SnSi₂O₆ (C222), at 12 GPa
functional: PET-OMat-S (machine-learned potential)
cell volume per atom: 12 A^3/atom

TiSiO4 (P2)
functional: r2SCAN
remark: doubtful
harmonic mean of the directional hole effective masses: 2.092 m₀

Ge₂SiN₄ (I4̄2d)
functional: MACE-MPA-0 (machine-learned potential)
cell volume per atom: 11 A^3/atom

MnFePd6 (P4/mmm), on the lattice of MnFeNi6
functional: PBE
⟨dNN⟩: 2.508 Å
average distance from the Pd site to its 12 nearest neighbors: 2.515 Å